We ran DFT-r2SCAN on largely disordered AlLu on amorphous Al2O3 with 4.5 O/nm² between them (remark: a learned potential made the glass) and found that its Φm,vac (separated metal slab) is 3.328 eV. When an α-FeSi2/CdZnTe2 (001) Schottky junction is calculated with DFT-r2SCAN, the interfacial energy is 1.68 J m-2. We ran r²SCAN+rVV10 on 1L α-In2Se3 (octahedral In down) in contact with NiAl (110) (remark: the sheet didn't stay whole) and found that its energy per unit area to separate the interface into unrelaxed slabs is 1.809 J m-2, its interfacial spacing is 2.118 Å, its contact work function is 4.879 eV and its sheet-induced vacuum level shift is -0.097 eV. When amorphous Al2O3 with a largely disordered Zr3Pd metal gate, interfacial oxygen 7 nm⁻² is calculated with r²SCAN with HSE06 band edges (remark: a learned potential made the glass; doubtful), the p-SBH is 5.109 eV. When amorphous HfO2 with a crystalline Zr3TaN4 metal gate is calculated with r²SCAN with HSE06 band edges (remark: a learned potential made the glass; doubtful), the p-SBH is 3.331 eV. We ran r²SCAN+rVV10 with HSE06 band edges on a SrSe (100) [Fm-3m]/HfS2 (0001) [P-3m1] stack and found that its valence band offset ΔEv (positive if lower in HfS2) is 1.43 eV and its conduction band offset ΔEc (positive if lower in HfS2) is 2.52 eV. When amorphous In2Ti2O7 on top of GaN is calculated with r²SCAN with hybrid band edges (remark: a learned potential made the glass), the hole tunneling barrier is 1.027 eV. We ran dielectric-dependent PBE0 on amorphous La0.9Y0.1O1.5 on top of 4H-SiC (remark: a learned potential made the glass) and found that its theoretical dielectric film band gap (Eg) is 5.125 eV. We ran HSE06+SOC on the GaAs/ZnMgSe (Zn fraction 0.6875) heterojunction grown on GaAs(110) (remark: this method failed a lab check: barrier for electrons) and found that its conduction band offset ΔEc (positive if lower in GaAs) is 0.124 eV. When a CuS (0001) [P6_3/mmc]/WSi2 (001) [I4/mmm] stack is calculated with r²SCAN+rVV10, the work of separation per unit area is 1.90 J m-2, the shortest interfacial contact distance is 2.24 Å and the CPD is 1.03 eV. When a MoS2/SbI3 van der Waals heterostructure is calculated with r²SCAN+rVV10 with HSE06 band edges, the conduction band offset ΔEc (positive if lower in SbI3) is -0.116 eV. When an Ag2SO4 (011) [Fddd]/InP (110) [F-43m] stack is calculated with r²SCAN+rVV10 with HSE06 band edges, the valence band offset ΔEv (positive if lower in InP) is -1.56 eV and the conduction band offset ΔEc (positive if lower in InP) is 0.22 eV. We ran r²SCAN+rVV10 on P42/mnm IrO2(110) on I4/mmm Sr3Ti2O7(001) (remark: this method failed a lab check: work of separation) and found that its work of separation per unit area is 1.48 J m-2. We ran DFT-r2SCAN on a TiZn2/InGaP2 (001) Schottky junction and found that its interfacial energy is 0.15 J m-2. When a Zr3AlN (010) [Cmcm]/Nb2O5 (001) [C2/c] stack is calculated with r²SCAN+rVV10, the shortest interfacial contact distance is 2.01 Å and the interface dipole is -1.47 eV. We ran r²SCAN+rVV10 with HSE06 band edges on a film of Fe (110) [Im-3m] on 6H SiC (0001)B (remark: this method failed a lab check: a barrier's change between two metals on one substrate) and found that its n-SBH is 0.94 eV and its p-SBH is 1.98 eV. When amorphous SiO2/largely crystalline HfO2 with an oxide layer of 75% Pa and 25% Nb is calculated with r²SCAN with HSE06's opening (remark: a learned potential made the glass), the theoretical slab bandgap is 4.150 eV. When a Ta3B2 (111) [P4/mbm]/BaCO3 (100) [Pnma] stack is calculated with r²SCAN+rVV10, the shortest interfacial contact distance is 2.04 Å and the interface dipole is 1.35 eV. We ran a dielectric-dependent hybrid+SOC on the LaAl0.25Y0.75O3/LaScO3 heterojunction grown on LaScO3(001) and found that its valence band offset ΔEv (positive if lower in LaScO3) is 0.066 eV, its theoretical bandgap of LaAl0.25Y0.75O3 is 6.654 eV and its theoretical bandgap of LaScO3 is 6.168 eV. We ran r²SCAN+rVV10 with HSE06 band edges on a film of Pt3Si (10-1) [C2/m] on La2Si2O7 (011) [P2_1/c] (remark: this method failed a lab check: a barrier's change between two metals on one substrate) and found that its n-SBH is 4.28 eV and its p-SBH is 2.66 eV. When CaWO4 (001) covered by Pt3Sn (111) is calculated with r²SCAN+rVV10, the interfacial separation is 2.61 Å. When the InGaP (In fraction 0.625)/GaAs heterojunction grown on GaAs(001) is calculated with HSE06+SOC, the conduction band offset ΔEc (positive if lower in In0.625Ga0.375P) is -0.040 eV, the valence band offset ΔEv (positive if lower in GaAs) is -0.401 eV, the theoretical bandgap of In0.625Ga0.375P is 1.745 eV and the theoretical bandgap of GaAs is 1.304 eV. When a BaZrO3 (110) [Pm-3m]/LaCuOSe (102) [P4/nmm] stack is calculated with r²SCAN+rVV10, the work of separation per unit area is 0.96 J m-2, the shortest interfacial contact distance is 2.59 Å and the interface dipole is -0.79 eV. We ran r²SCAN with HSE06 band edges on amorphous ZrO2 with a crystalline Ti3HfC4 metal gate, interfacial oxygen 4.5 nm⁻² (remark: a learned potential made the glass; doubtful) and found that its p-SBH is 4.438 eV. We ran DFT-r2SCAN on a NiSb/Si (110) Schottky junction and found that its interfacial energy is 0.57 J m-2. We ran DFT-HSE06 on substitutional Mg on the Ga site at the As-terminated ErAs(001)/GaAs(001) interface (1.56×10¹⁴ per cm²) (remark: an idealized interface; the same calculation in r2SCAN failed its lab check on Si and Ge) and found that its bulk-to-interface segregation energy ΔE_seg (GaAs bulk reference) is -0.29 eV. We ran DFT-r2SCAN on Y in place of Ni at the interface of NiSi(100) on Si(111) (1.3×10¹⁴ per cm²) (remark: another sort of site lies lower; the contact is strongly strained; a lone dopant may differ; an idealized interface; this method failed its lab check) and found that its site energy when replacing silicon in the interior of NiSi, with the main interface site taken as zero is 0.95 eV. We ran r²SCAN+rVV10 on Cd(0001) on B-ended TaB2(0001) (aluminium diboride structure) and found that its interface separation energy is 1.57 J m-2, its Young contact angle θY is 0 ° and its interfacial separation is 2.37 Å. When a LaS (100) [Fm-3m]/ZrIr3 (100) [Pm-3m] stack is calculated with r²SCAN+rVV10, the work of separation per unit area is 3.55 J m-2, the shortest interfacial contact distance is 3.02 Å and the CPD is -2.95 eV. We ran r²SCAN+rVV10 on a BN (110) [F-43m]/RuO2 (100) [P4_2/mnm] stack (remark: this method missed its lab check) and found that its out-of-plane static εr of the film is 7.16. We ran DFT-r2SCAN on a Ni3Si/c-BN (110) Schottky junction and found that its interfacial energy is 3.85 J m-2. We ran r²SCAN+rVV10 with HSE06 band edges on a film of TiSi2 (021) [Cmcm] on YScO3 (100) [Pnma] (remark: this method failed a lab check: a barrier's change between two metals on one substrate) and found that its n-SBH is 2.25 eV and its p-SBH is 4.05 eV.